According to PBE, Mg₂SSe (P4̄m2) has a ρ of 2.662 g/cc, a mean nearest-neighbour (NN) spacing of 2.517 Å, a cell parameter a of 4.136 Å, a cell length c of 11.64 Å and a mean bond length between the Mg site and its 4 nearest neighbours of 2.530 Å.